G0W0 from r2SCAN run on tetragonal NaLi2VO4 (space group I-42m, no. 121) finished: theoretical offset of the smallest direct gap above the band gap in G0W0 with SOC = 0.11 eV